Formula & Symmetry & Method & Result & experimental value \\
\hline
GaZn$_{3}$Sr$_{4}$H$_{4}$ & Pm, no. 6 & r²SCAN & volume 22.1 Å³/atom & - \\
Ti$_{4}$SiC$_{2}$ & Cmcm, no. 63 & r2SCAN+DMFT at 600 K with a fixed double counting, paramagnetic & paramagnet's gap by DMFT 0.0 eV; mass enhancement by DMFT 1.13; largest instantaneous local moment along one axis by DMFT 1.56 μB; paramagnet's largest lasting local moment along one axis by DMFT 0.10 μB & - \\
LaAg2Al3 & P6/mmm & r²SCAN & volume 19.9 Å³/atom & - \\
Sn$_{2}$NiLa$_{3}$ & Pnma, no. 62 & r²SCAN & energy of formation -0.76 eV/atom & - \\
MnKCs$_{2}$F$_{6}$ & I4/mmm, no. 139 & r2SCAN+U & shear modulus 18 GPa; Young's modulus 48 GPa & - \\
Ti$_{4}$GeN$_{2}$ & Cmcm, no. 63 & PBEsol+DMFT at 600 K with a fixed double counting, paramagnetic & paramagnet's gap by DMFT 0.0 eV; mass enhancement by DMFT 1.19; electronic heat capacity coefficient γ by DMFT, per formula unit 9.3 mJ/(mol K²); largest instantaneous local moment along one axis by DMFT 1.55 μB; paramagnet's largest lasting local moment along one axis by DMFT 0.12 μB & - \\
AlSc$_{2}$ & P6$_{3}$/mmc, no. 194 & revTPSS & energy of formation -0.36 eV/atom & - \\
orthorhombic FeLaO$_{3}$ & - & HSE06 fit to orders, Monte Carlo & Néel temperature by the fit to orders in HSE06 557 K & Néel temperature 740 K (orthoferrite, canted antiferromagnet, printed as Tc) \\